Computed values

wurtzite BeO in P6$_3$mc, phosphorus substitutional on beryllium; HSE06 hybrid DFT; distance from the P atom to its nearest neighbour, O (charge -1): 1.90 Å; displacement of the P atom from the lattice site (charge -1): 0.44 Å; distance from the P atom to its nearest neighbour, O (charge -2): 1.69 Å; displacement of the P atom from the lattice site (charge -2): 0.82 Å; distance from the P atom to its nearest neighbour, O (charge -3): 1.83 Å; displacement of the P atom from the lattice site (charge -3): 0.87 Å